Computed values

formula & case & method & remark & quadrupole coupling C_Q of ⁶⁷Zn [MHz] & field-gradient asymmetry η \\
\hline
a-InGaZnO4 (cooling rate 270 K/ps) & Zn atom (neighbours O at 1.89, 1.90, 2.02 and 2.10 Å; nearest metal Ga at 2.73 Å; 2.56 Å from the defect) at interstitial H (charge +1; as a hydroxyl; nearest metals Ga at 2.4 Å, Zn at 2.4 Å, Zn at 2.6 Å, Zn at 2.9 Å and Zn at 3.2 Å) & HSE06 on r²SCAN geometries & such values missed their lab check; a learned potential made the glass & -26.5 & 0.76 \\